Compound & Space group & Method & Energy of formation [eV/atom] \\
\hline
W$_{2}$ZnO$_{5}$ & P2$_{1}$, monoclinic & DFT (r2SCAN) & -1.95 \\
Ir$_{2}$CoMn$_{6}$ & C2/m, monoclinic & DFT (r2SCAN) & -0.30 \\